First-principles data

compound; case; theory; remark; quadrupole coupling C_Q of ⁷¹Ga [MHz]
InGaZnO₄ (amorphous, quench rate = 3 K/ps); "Ga atom (bonded to 5 O; 3.43 Å from the defect) at an O vacancy (charge 0; the missing O was bonded to 3 In; nearest metals In at 1.9 Å, In at 2.0 Å, In at 2.1 Å, Zn at 2.9 Å and Ga at 3.4 Å)"; LAK on r2SCAN geometries; "such values missed their lab check; a learned potential made the glass"; -21.2